Y$_3$GaO$_6$ in No. 36 by r2SCAN, Reuss's bound at 300 K => r2SCAN Reuss-averaged bulk modulus at 300 K 142.8 GPa
Hf5Si4 in P41212 by r2SCAN, Reuss's bound at 300 K => r2SCAN Reuss-averaged bulk modulus at 300 K 148.2 GPa
RuSi$_2$ in No. 64 by r2SCAN, Reuss's bound at 300 K => r2SCAN Reuss-averaged bulk modulus at 300 K 193.7 GPa
c-boron nitride by r2SCAN, Reuss's bound at 300 K => r2SCAN Reuss-averaged bulk modulus at 300 K 378.0 GPa [experiment: bulk modulus 369 GPa (cubic)]
Ca$_2$Ir$_2$Si$_2$B in No. 12 by r2SCAN, Reuss's bound at 300 K => r2SCAN Reuss-averaged bulk modulus at 300 K 95.6 GPa
La$_6$FeSn$_2$ in No. 225 by r2SCAN, Reuss's bound at 300 K => r2SCAN Reuss-averaged bulk modulus at 300 K 38.8 GPa
ZnInGaO4 in R3m by r2SCAN, Reuss's bound at 300 K => r2SCAN Reuss-averaged bulk modulus at 300 K 174.3 GPa